Calculated properties

At the BEEF-vdW level, the monoclinic tin telluride Sn2Te5 (010) surface (C2/m) (4.3 Å thick layer) shows an IP of 5.12 eV.

According to HSE, the monoclinic cesium strontium zinc sulfide Cs2SrZn2S4 (010) surface (C2/m) (4.1 Å thick layer) has an IP of 4.40 eV.

At the HSE06+D3 level, a freestanding sheet of rhombohedral platinum sulfide PtS2 (R-3m) (1 monolayer) shows an IP of 7.00 eV.

At the DFT-LDA level, the orthorhombic In4GaAs2Sb3 (100) surface (Imm2) (8.9 Å thick layer) shows an IP of 4.74 eV.

At the r²SCAN level, the orthorhombic silver aluminum telluride AgAlTe2 (010) surface (Pmn21) (8.8 Å thick layer) shows an IP of 4.99 eV.

At the HSE level, the orthorhombic BeGeN2 (010) surface (Pna21) (11.8 Å thick layer) shows an IP of 6.83 eV.

At the WC level, the orthorhombic cadmium zinc oxide CdZnO2 (110) surface (Cmc21) (9.1 Å thick layer) (remark: doubtful: the cells may differ in a second way, such as a distortion that only some of them made, so their differences needn't come from the stated change) shows an IP of 5.35 eV.

At the GGA-PBEsol level, the monoclinic potassium gold chloride KAuCl2 (100) surface (C2/m) (8.1 Å thick layer) shows an IP of 6.41 eV.

At the r²SCAN+rVV10 level, the cubic Ra2PbTeO6 (110) surface (Fm-3m) (12.3 Å thick layer) shows an IP of 5.21 eV.

At the GGA-PBEsol level, the orthorhombic indium aluminum arsenide InAl2As3 (110) surface (Cmc21) (12.3 Å thick layer) shows an IP of 5.24 eV.

At the HISS level, the monoclinic rhodium niobium oxide RhNbO4 (001) surface (P2/c) (5.1 Å thick layer) shows an IP of 7.50 eV.

According to PBEsol+D3(BJ), the rhombohedral cesium lanthanum telluride CsLaTe2 (11-20) surface (R3m) (9.3 Å thick layer) has an IP of 4.09 eV.

According to HSE, the tetragonal MgAg2GeSe4 (100) surface (I-4) (14.8 Å thick layer) has an IP of 6.60 eV.

At the MS-PBEl level, the orthorhombic barium strontium chloride Ba2SrCl6 (100) surface (Immm) (10.1 Å thick layer) shows an IP of 6.32 eV.

According to GGA-PBEsol, the orthorhombic Zn3STe2 (010) surface (Imm2) (12.4 Å thick layer) has an IP of 5.16 eV.

According to r²SCAN+D3(BJ)-ATM, the orthorhombic Ba5Se4Te (100) surface (Immm) (7.0 Å thick layer) has an IP of 3.70 eV.

At the rev-vdW-DF2 level, a freestanding sheet of rhombohedral cadmium chloride CdCl2 (R-3m) (number of layers: 5) shows an IP of 8.06 eV.

According to r²SCAN+rVV10, the monoclinic K2PbSSe (010) surface (P21/m) (10.8 Å thick layer) has an IP of 4.16 eV.

According to GGA-PBEsol, the monoclinic ZnSnAsSb (010) surface (Cc) (4.3 Å thick layer) has an IP of 4.87 eV.

At the PBEsol+D3 level, the orthorhombic CdZnSSe (110) surface (Pmn21) (14.0 Å thick layer) shows an IP of 5.78 eV.

According to r²SCAN+rVV10, the monoclinic beryllium thallium bromide BeTlBr3 (001) surface (C2/m) (16.3 Å thick layer) has an IP of 6.84 eV.

According to HISS, the tetragonal Cu2CdSiS4 (100) surface (I-42m) (13.5 Å thick layer) has an IP of 7.10 eV.

At the GGA-PBEsol level, the rhombohedral thallium manganese tin chloride Tl2MnSnCl6 (11-20) surface (R-3) (11.1 Å thick layer) (remark: not the ground state) shows an IP of 5.27 eV.

At the GGA-PBEsol level, the triclinic yttrium nickel bromide Y6NiBr10 (001) surface (P-1) (8.3 Å thick layer) shows an IP of 3.93 eV.

According to HSE, the (100) surface of wurtzite-derived Mg2SbN3 (Cmc21) (5.1 Å film) has an IP of 5.32 eV.

According to GGA-PBEsol, the monoclinic LiPoO2Br (010) surface (P21/m) (8.2 Å thick layer) has an IP of 6.41 eV.

At the rev-vdW-DF2 level, a freestanding sheet of rhombohedral HfSeH2 (R-3m) (1 monolayer) shows an IP of 5.71 eV.

According to HSE, a sheet of MnPdO4 has an IP of 9.20 eV.

At the r²SCAN level, the orthorhombic calcium nickel oxide CaNi2O5 (100) surface (Pmmn) (8.9 Å thick layer) shows an IP of 4.50 eV.

At the HSE level, the monoclinic cesium rubidium bismuth sulfide CsRbBi2S4 (100) surface (C2) (7.8 Å thick layer) shows an IP of 4.63 eV.

According to GGA-PBEsol, the orthorhombic barium silicide Ba2Si (010) surface (Pnma) (13.2 Å thick layer) has an IP of 2.34 eV.

According to HSEsol, the rhombohedral Sc2AsSb (11-20) surface (R-3m) (3.9 Å thick layer) (remark: doubtful: this k-mesh is coarse for a metal) has an IP of 5.05 eV.